First-principles data

Within HSE06, BaS3 (P-421m) (+0.5% biaxial strain in the (001) plane) is found to have a strain perpendicular to the (001) plane of -0.293 %.